{"formula": "bare TiN(100) slab", "case": "H2 adsorbed on a full inhibitor layer of hexafluoroacetylacetone (enol) (bound by Hhfac → C5HO2F6* + ½ H2; 2.8 per nm²), 1.78 nm² surface unit cell", "xc": "r2SCAN+rVV10", "remark": "this method missed its lab check on layers' densities and losses", "energy change on adsorption of the intact molecule (negative if bound) [eV]": -0.24}
{"formula": "amorphous HfO2 with 6.7 OH per nm², carrying the product of O-H* + Ru(dmpd)2 → O-Ru(dmpd)* + Hdmpd", "case": "H2 adsorbed, 1.19 nm² cell", "xc": "rev-vdW-DF2//r2SCAN+rVV10", "remark": "not checked against measurements; one patch of a glass that a learned potential made; the precursor's own reaction is doubtful", "energy change on adsorption of the intact molecule (negative if bound) [eV]": -0.33}
{"formula": "bare W(110)", "case": "triisobutylaluminium adsorbed on a full inhibitor layer of butanethiol (bound by BuSH → C4H9S* + ½ H2; 6.1 per nm²), 1.48 nm² cell", "xc": "optB88-vdW//r2SCAN+rVV10", "remark": "not checked against measurements", "energy change on adsorption of the intact molecule (negative if bound) [eV]": -0.77}
{"formula": "amorphous SiO2 with 4.1 OH per nm², carrying the product of O-H* + Ru(acac)2(CO)2 → O-Ru(acac)(CO)2* + Hacac", "case": "H2 adsorbed, 1.45 nm² surface unit cell", "xc": "ωB97M-V//r2SCAN+rVV10", "remark": "not checked against measurements; one patch of a glass that a learned potential made; the precursor's own reaction is doubtful; the slab has a lower form", "energy change on adsorption of the intact molecule (negative if bound) [eV]": -0.80}
{"formula": "bare Cu(100) surface", "case": "bis(ethylcyclopentadienyl)ruthenium adsorbed, 1.01 nm² surface unit cell", "xc": "optB88-vdW//r2SCAN+rVV10", "remark": "not checked against measurements; crowded by its periodic images", "energy change on adsorption of the intact molecule (negative if bound) [eV]": -1.04}
{"formula": "bare Ru(0001)", "case": "H2O adsorbed on a full inhibitor layer of octylphosphonic acid (bound by OctPO3H2 → PC8H18O3* + ½ H2; 5.7 per nm²), 1.57 nm² cell", "xc": "RPBE//r2SCAN+rVV10", "remark": "r2SCAN+rVV10 missed its lab check on layers' densities and losses; includes a rearrangement of the surface", "energy change on adsorption of the intact molecule (negative if bound) [eV]": -1.66}